Computed values

| crystal | system | method | remark | dissociation energy at 0 K [eV] |
|---|---|---|---|---|
| gas-phase dissociation Ge(OH)(Me-amd)⁻ (rearranged) → Ge(OH) + Me-amd⁻ | Me-amd: N,N'-dimethylacetamidinato | ωB97M-V//ωB97X-D3(BJ) | not checked against measurements | 1.97 |
| the gas-phase dissociation ZnEt2(AsH3)⁺ → ZnEt2⁺ + AsH3 | - | ωB97M-V//ωB97X-D3(BJ) | not checked against measurements | 0.68 |
| unimolecular dissociation pathway SiCl2(OH)2⁻ → OH⁻ + SiCl2(OH) in vacuum | - | ωB97M-V//ωB97X-D3(BJ) | not checked against measurements | 4.07 |
| gas-phase dissociation Ru(CO)4(NMe3)⁺ → Ru(CO)4 + NMe3⁺ | - | ωB97M-V//ωB97X-D3(BJ) | not checked against measurements | 2.24 |
| gas-phase dissociation CH3CCl3⁺ (in loosely held pieces) → CH3CCl2 + Cl⁺ | parent molecule: 1,1,1-trichloroethane | ωB97M-V//ωB97X-D3(BJ) | not checked against measurements | 5.58 |
| VCl⁻ + O dissociation channel of isolated VOCl⁻ | - | ωB97M-V//ωB97X-D3(BJ) | not checked against measurements; unsure, as CCSD(T) disagrees | 6.84 |
| gas-phase dissociation TiCl3(OEt)⁻ → TiCl3⁻ + OEt | - | ωB97M-V//ωB97X-D3(BJ) | not checked against measurements; a structure keeps a stray imaginary mode | 4.05 |
| gas-phase dissociation GaMe2(OtBu)⁻ → GaMe(OtBu)⁻ + CH3 | - | ωB97M-V//ωB97X-D3(BJ) | not checked against measurements; the ion is at best metastable | 1.71 |
| gas-phase dissociation GaBr3(OMe2)⁺ → GaBr3⁺ + Me2O | - | ωB97M-V//ωB97X-D3(BJ) | not checked against measurements | 1.94 |
| RuCl2Br⁻ + Cl dissociation channel of isolated RuCl3Br⁻ | - | ωB97M-V//ωB97X-D3(BJ) | not checked against measurements | 2.72 |
| the gas-phase dissociation SiMe3⁻ → SiMe2⁻ + CH3 | - | ωB97M-V//ωB97X-D3(BJ) | not checked against measurements | 3.18 |
| dissociation of gaseous SiH(NCO)⁻ into SiH⁻ and NCO | - | ωB97M-V//ωB97X-D3(BJ) | not checked against measurements | 4.71 |
| gas-phase dissociation AlH(vinyl)⁺ → Al(vinyl)⁺ + H | - | ωB97M-V//ωB97X-D3(BJ) | not checked against measurements | 3.13 |
| gas-phase dissociation Ru(CO)(NH3)⁻ → Ru(NH3)⁻ (as loosely held pieces) + CO | - | ωB97M-V//ωB97X-D3(BJ) | not checked against measurements | 2.51 |
| gas-phase dissociation AlMe2⁻ → AlMe + CH3⁻ | - | ωB97M-V//ωB97X-D3(BJ) | not checked against measurements | 2.64 |
| the gas-phase dissociation ZrCl2I⁺ → ZrClI⁺ + Cl | - | ωB97M-V//ωB97X-D3(BJ) | not checked against measurements | 4.59 |